Calculated properties

r²SCAN run on amorphous form of In2O3, In atom (bonded to 5 O; 3.03 Å from the defect) at an O vacancy with one H 2.1 Å away (charge -1; as H on metal; the missing O was bonded to 3 In; the metals nearest to the vacant site are In at 1.6 Å, In at 1.8 Å, In at 2.1 Å, In at 3.6 Å and In at 3.8 Å) (remark: not checked against measurements; a learned potential made the glass; it may ionize in a larger cell; metals trap two of the electrons, and in HSE06 such forms are almost never as stable as charge +1; without the cell's charged background, about 0.2 eV higher per unit of positive charge; with the core hole its sign may differ) finished: initial-state chemical shift of the In 1s binding energy from its mean in the defect-free film = 0.04 eV, initial-state In 1s core-level binding energy shift relative to the same atom in the defect-free structure = -0.01 eV
r²SCAN run on In-Ga-Zn oxide (amorphous, 4:1:1 metal atomic ratio), In atom (bonded to 6 O; to 5 O without the defect; 3.78 Å from the defect) at an O vacancy (charge +2; the missing O was bonded to 2 In and 1 Zn; nearest metals In at 2.3 Å, Zn at 2.4 Å, In at 2.6 Å, Zn at 2.9 Å and In at 3.1 Å) (remark: not checked against measurements; a learned potential made the glass; without the cell's charged background, about 0.2 eV higher per unit of positive charge; with the core hole its sign may differ) finished: initial-state chemical shift of the In 1s binding energy from its mean in the defect-free film = 0.15 eV, initial-state In 1s core-level binding energy shift relative to the same atom in the defect-free structure = 0.04 eV
r²SCAN run on amorphous In-Zn-O with In:Zn = 5:1, In atom (neighbours O at 2.04, 2.11, 2.31 and 2.39 Å; H at 1.78 Å; nearest metal In at 3.23 Å; 1.78 Å from the defect) at an O vacancy holding one H (charge +1; as H on metal; the missing O was bonded to 3 In; nearest metals In at 2.1 Å, In at 2.3 Å, In at 2.4 Å, Zn at 3.1 Å and In at 3.8 Å) (remark: not checked against measurements; a learned potential made the glass; without the cell's charged background, about 0.2 eV higher per unit of positive charge; with the core hole its sign may differ) finished: initial-state chemical shift of the In 1s binding energy from its mean in the defect-free film = 0.62 eV, initial-state In 1s core-level binding energy shift relative to the same atom in the defect-free structure = 0.43 eV
r²SCAN run on amorphous In-Ga-O with In:Ga = 3:1, In atom (bonded to 5 O; to 6 O without the defect; 3.92 Å from the defect) at an O vacancy holding one H (charge -1; as H on metal; the missing O was bonded to 2 In and 2 Ga; nearest metals Ga at 1.8 Å, In at 2.3 Å, In at 2.6 Å, Ga at 3.4 Å and Ga at 3.5 Å) (remark: not checked against measurements; a learned potential made the glass; the structure isn't a minimum in HSE06; it may ionize in a larger cell; metals trap two of the electrons, and in HSE06 such forms are almost never as stable as charge +1; includes a lasting rearrangement of the glass; without the cell's charged background, about 0.2 eV higher per unit of positive charge; with the core hole its sign may differ) finished: initial-state chemical shift of the In 1s binding energy from its mean in the defect-free film = 0.28 eV, initial-state In 1s core-level binding energy shift relative to the same atom in the defect-free structure = 0.13 eV